First-principles data

Within r2SCAN with HSE06 band edges, K incorporated on the Zr sublattice in ordered Hf0.5Zr0.5O2 (P21) (ordered alloy, elemental reference states for all atomic chemical potentials) (remark: not checked against measurements) is found to have a formation energy (EF = Eg/2) of 8.20 eV and a thermodynamically stable charge state at EF = E_VBM + Eg/2 of -3 e. Within HSE, Er incorporated on the Mg sublattice in ordered Mg0.5Zn0.5Se (P-4m2) (ordered alloy, elemental reference states for all atomic chemical potentials) (remark: the guest's 4f shell is frozen; not checked against measurements) is found to have a formation energy (EF = Eg/2) of -0.89 eV, a thermodynamically stable charge state at EF = E_VBM + Eg/2 of 1 e and a formation energy in the +1 charge state with the Fermi level at the valence band maximum of -2.36 eV. Pb incorporated on the Ge sublattice in orthorhombic germanium selenide (atoms exchanged with reservoirs of the pure elements) was studied in HSE (remark: not checked against measurements), where its formation energy (EF = Eg/2) equals -0.58 eV, its thermodynamically stable charge state at EF = E_VBM + Eg/2 equals 0.00 e and its formation energy in the 0 charge state with the Fermi level at the valence band maximum equals -0.58 eV. Interstitial W in BiSbTe3 (P2/m) (ordered alloy, elemental reference states for all atomic chemical potentials) was studied in rev-vdW-DF2 with HSE06 band edges (remark: an unsure finite-size correction; a lower state may be missing; not checked against measurements), where its formation energy (EF = Eg/2) equals 2.99 eV and its thermodynamically stable charge state at EF = E_VBM + Eg/2 equals 0.00 e. Within HSE, Li incorporated on the As sublattice in alpha-arsenic telluride (at the 4i position with 3 Te nearest neighbours, average bond length 2.67 Å, with elemental reservoirs) (remark: not checked against measurements) is found to have a formation energy (EF = Eg/2) of -1.28 eV, a thermodynamically stable charge state at EF = E_VBM + Eg/2 of -2 e, a formation energy in the 0 charge state with the Fermi level at the valence band maximum of -0.82 eV and a formation energy in the -2 charge state with the Fermi level at the valence band maximum of -0.55 eV. Within rev-vdW-DF2 with HSE06 band edges, Sc incorporated on the Al sublattice in ordered AlSb0.75As0.25 (P-43m) (ordered alloy, elemental reference states for all atomic chemical potentials) (remark: not checked against measurements) is found to have a formation energy (EF = Eg/2) of -0.16 eV and a thermodynamically stable charge state at EF = E_VBM + Eg/2 of 0.00 e. Within HSE, Nb incorporated on the As sublattice in arsenic triselenide (C2/m) (at the 4i position with 6 Se nearest neighbours, average bond length 2.68 Å, with elemental reservoirs) (remark: a hybrid suits this metal reservoir poorly; not checked against measurements) is found to have a formation energy (EF = Eg/2) of -2.13 eV, a thermodynamically stable charge state at EF = E_VBM + Eg/2 of 2 e, a formation energy in the +2 charge state with the Fermi level at the valence band maximum of -3.15 eV, a formation energy in the +1 charge state with the Fermi level at the valence band maximum of -2.54 eV, a formation energy in the 0 charge state with the Fermi level at the valence band maximum of -1.80 eV and a formation energy in the -1 charge state with the Fermi level at the valence band maximum of -1.01 eV. F incorporated on the P sublattice in ordered In0.25Al0.75P (P-43m) (ordered alloy, elemental reference states for all atomic chemical potentials) was studied in HSE (remark: not checked against measurements), where its formation energy (EF = Eg/2) equals -1.33 eV, its thermodynamically stable charge state at EF = E_VBM + Eg/2 equals 0.00 e, its formation energy in the +2 charge state with the Fermi level at the valence band maximum equals -3.16 eV and its formation energy in the 0 charge state with the Fermi level at the valence band maximum equals -1.33 eV.